First-principles data

Compound  Symmetry  Case  Theory  Remark  Result
hydroxylated monoclinic HfO2(-111), with 2.3 terminal OH and 2.3 bridging OH per nm², after 4.6 exchanges per nm² of OH for Cl  -  one impact of a neutral 25 eV Ar atom, incident along the normal, on a line that passes 0.71 Å from Cl 1.5 Å above the top and 0.86 Å from Hf 0.8 Å below the top, slab at 0 K, depths below the host's highest atom, negative above it  r2SCAN molecular dynamics  one trajectory, not a mean  Ek(slab) after 38.7 fs 7.31 eV; Ek(slab) after 50.7 fs 10.09 eV; Ek(slab) after 78.4 fs 11.35 eV; Ek(slab) after 107.6 fs 8.88 eV; Ek(slab) after 151.7 fs 8.70 eV; Ek(slab) after 179.3 fs 9.18 eV
ordered AlSb₀.₅As₀.₅  #115  N_As center, ordered phase of the alloy  DD-RSH-CAM  -  nearest-neighbour N–Al distance, charge state 0 2.03 Å; off-center displacement of N (charge state 0) 0.01 Å